Simulation summary

DFT (r2SCAN) predicts that an O atom (bonded to 3 In; 2.66 Å from the defect) at interstitial H (charge +1; as a hydroxyl; nearest metals In at 2.6 Å, In at 2.7 Å, In at 2.7 Å, Zn at 2.7 Å and Zn at 3.6 Å) in amorphous InGaZnO4 of low density (5.24 g/cm³) (remark: such values missed their lab check; a learned potential made the glass) has a nuclear quadrupole coupling constant C_Q of ¹⁷O of -4.93 MHz and an asymmetry ηQ of the quadrupole coupling tensor of 0.73.